Calculations on a C atom (bonded to 3 H and N) of intact adsorbed HNEtMe on Ru(0001), with a quarter layer of O in hcp hollows (2×2) (coverage 0.99 per nm²) with r2SCAN ΔSCF on r2SCAN+rVV10 geometries (remark: not checked against measurements) yield a core-level C 1s binding-energy shift (relative to C bonded to 3 H and N in gaseous HNEtMe, after adding the adsorbate-free surface's work function) of -0.68 eV, an initial-state part of the C 1s shift (relative to C bonded to 3 H and N in gaseous HNEtMe, after adding the adsorbate-free surface's work function) of 1.52 eV and a final-state (screening) part of the C 1s shift (relative to C bonded to 3 H and N in gaseous HNEtMe, after adding the adsorbate-free surface's work function) of -2.20 eV.

With DD-PBE0, we obtain for H interstitial in amorphous In-Al-O (In:Al = 2:1) (average over sites) (remark: a learned potential made the glass; leaves out levels buried in the valence band, so may be too shallow) an occupied Kohn-Sham level of H relative to the CBM, charge state -1 of -3.08 eV.